First-principles data

compound & space group & theory & result \\
\hline
AgCuF4 & P21/c & r²SCAN & formation energy -1.58 eV/atom \\
rutile MgF2 & P42/mnm & r²SCAN & rms displacement along one axis (F, 0 K) 5.9 pm; rms displacement along one axis (F, 300 K) 9.0 pm; rms displacement along one axis (Mg, 0 K) 4.9 pm; rms displacement along one axis (Mg, 300 K) 7.5 pm \\